When VNi5Rh2 in Pbam, orthorhombic is calculated with r2SCAN, the magnetisation is 0.40 T and the spin polarisation at Fermi level is -56 %.
When TaCoIrAl in F-43m, cubic is calculated with r2SCAN, the magnetisation is 0.41 T.
When NaLi2NpI6 in R3, rhombohedral is calculated with r2SCAN+rVV10, the magnetisation is 0.13 T.
We ran r2SCAN on Y2Ru2Zn in Immm, orthorhombic and found that its magnetisation is 0.066 T and its spin polarisation at Fermi level is -5 %.
When TlMn3Se5 in C2/m, monoclinic is calculated with r2SCAN, the magnetisation is 0.68 T and the spin polarisation at Fermi level is 100 %.
We ran r2SCAN on ordered Ba0.5Sr0.5Ga in Amm2, orthorhombic and found that its magnetisation is 0.034 T and its spin polarisation at Fermi level is -8 %.
When Ca2NiNb2O8 in C2/c, monoclinic is calculated with r2SCAN+U, the magnetisation is 0.15 T.
We ran r2SCAN on SnMoO4 in I41md, tetragonal and found that its magnetisation is 0.33 T and its spin polarisation at Fermi level is 100 %.
We ran r2SCAN on Na3Cr2PaS6 in C2/m, monoclinic and found that its magnetisation is 0.39 T and its spin polarisation at Fermi level is 100 %.
We ran r2SCAN on Ca2Pt2O7 in Fd-3m, cubic and found that its magnetisation is 0.17 T and its spin polarisation at Fermi level is -76 %.
When FeTaTe2 in P21/c, monoclinic is calculated with r2SCAN+rVV10, the magnetisation is 0.25 T and the spin polarisation at Fermi level is 50 %.
We ran r2SCAN on Sr8CaMg2 in C2/m, monoclinic and found that its magnetisation is 0.019 T and its spin polarisation at Fermi level is -8 %.